beta-Ga2O3 (C2/m), Be-Li pair (Be_Ga–Li_Ga), charge 0, spin 1/2, on the Ga site with 4 O at a mean 1.84 Å and the Ga site with 4 O at a mean 1.84 Å, about C1 symmetry, nucleus: Li with 4 O at 1.85 to 2.10 Å, part of the defect, 1.93 Å from the atom with the most spin; DD-PBE0 on HSE06 geometries; a_iso(⁷Li): -2.89 MHz; anisotropic ⁷Li hyperfine constant b (A∥ = a + 2b): 2.45 MHz; ⁷Li quadrupole coupling constant (QCC): 0.27 MHz; atomic spin population (Voronoi partitioning): -0.003 electrons
alpha-quartz O2Si (P3_221), Mg-Li pair (Mg_Si–Li_i), charge 0, spin 1/2, about C1 symmetry, nucleus: Li with 4 O at 1.87 to 2.07 Å and 1 Mg at 2.60 Å, part of the defect, 4.0 Å from the atom with the most spin; hybrid DFT (HSE06); a_iso(⁷Li): -0.18 MHz; anisotropic ⁷Li hyperfine constant b (A∥ = a + 2b): 0.41 MHz; ⁷Li quadrupole coupling constant (QCC): -0.18 MHz; atomic spin population (Voronoi partitioning): 0.000 electrons